Calculated properties

1. lone Ta atom adsorbed on Ru(0001) with both in-plane lattice constants expanded by 1.5%: r2SCAN+rVV10 shortest distance to an Ru atom at the most stable adsorption site 2.39 Å, height above the topmost atom of the clean surface at the most stable adsorption site 1.75 Å, Bader charge at the preferred adsorption site 0.87 e, absolute value of the Hirshfeld-projected spin moment on the adatom, most stable site 0.00 μ_B